DFT results

Task: estimate the r2SCAN result for LaPt2Ge2 (space group P21/m, monoclinic).
Answer: imaginary part of the dielectric constant due to interband transitions at 3 eV 8.2 and imaginary part of the dielectric constant due to interband transitions at 5 eV 8.6

Q: What does r2SCAN give for MgTi2Ir2CuAl2 (space group P-4m2, tetragonal)?
A: The imaginary part of the dielectric constant due to interband transitions at 0.5 eV is 14, the imaginary part of the dielectric constant due to interband transitions at 0.75 eV is 5.0, the imaginary part of the dielectric constant due to interband transitions at 1 eV is 3.6, the imaginary part of the dielectric constant due to interband transitions at 1.25 eV is 6.0, the imaginary part of the dielectric constant due to interband transitions at 1.5 eV is 15 and the imaginary part of the dielectric constant due to interband transitions at 2 eV is 27.

Task: estimate the r2SCAN+rVV10 result for La4GeBiS2 (space group P2/m, monoclinic).
Answer: imaginary part of the dielectric constant due to interband transitions at 0.5 eV 2.2, imaginary part of the dielectric constant due to interband transitions at 0.75 eV 2.6, imaginary part of the dielectric constant due to interband transitions at 1 eV 5.6, imaginary part of the dielectric constant due to interband transitions at 1.25 eV 8.5, imaginary part of the dielectric constant due to interband transitions at 1.5 eV 9.8 and imaginary part of the dielectric constant due to interband transitions at 2 eV 6.7

Q: What does r2SCAN give for Hf2Au2Zn15 (space group R-3m, rhombohedral)?
A: The imaginary part of the dielectric constant due to interband transitions at 0.5 eV is 91, the imaginary part of the dielectric constant due to interband transitions at 0.75 eV is 63, the imaginary part of the dielectric constant due to interband transitions at 1 eV is 38, the imaginary part of the dielectric constant due to interband transitions at 1.25 eV is 28, the imaginary part of the dielectric constant due to interband transitions at 1.5 eV is 24 and the imaginary part of the dielectric constant due to interband transitions at 2 eV is 23.

Task: estimate the r2SCAN result for Mo3Zn3C (space group Fd-3m).
Answer: imaginary part of the dielectric constant due to interband transitions at 0.5 eV 53, imaginary part of the dielectric constant due to interband transitions at 0.75 eV 51, imaginary part of the dielectric constant due to interband transitions at 1 eV 58, imaginary part of the dielectric constant due to interband transitions at 1.25 eV 55, imaginary part of the dielectric constant due to interband transitions at 1.5 eV 35 and imaginary part of the dielectric constant due to interband transitions at 2 eV 23

Task: estimate the r2SCAN result for Sr2Zn3In (space group Cm).
Answer: imaginary part of the dielectric constant due to interband transitions at 3 eV 8.7 and imaginary part of the dielectric constant due to interband transitions at 5 eV 3.6

Q: What does r2SCAN give for ScCo2BC (space group Cmcm, orthorhombic)?
A: The imaginary part of the dielectric constant due to interband transitions at 3 eV is 13 and the imaginary part of the dielectric constant due to interband transitions at 5 eV is 8.4.

Q: What does r2SCAN give for MAX-phase Nb2GeC?
A: The imaginary part of the dielectric constant due to interband transitions at 0.5 eV is 37, the imaginary part of the dielectric constant due to interband transitions at 0.75 eV is 35, the imaginary part of the dielectric constant due to interband transitions at 1 eV is 35, the imaginary part of the dielectric constant due to interband transitions at 1.25 eV is 32, the imaginary part of the dielectric constant due to interband transitions at 1.5 eV is 31 and the imaginary part of the dielectric constant due to interband transitions at 2 eV is 19.